Simulation summary

C16H10Br2F4N6O2 (P-1) / r²SCAN+rVV10 / distance between the nearest carbon and bromine atoms 1.88 Å
FeB<sub>2</sub> (Pnma, orthorhombic) / r2SCAN meta-GGA / G-modulus 255 GPa / E 608 GPa / transverse contraction ratio 0.19 / theoretical density 6.06 g cm⁻³ / B 325 GPa / universal anisotropy index A^U 0.08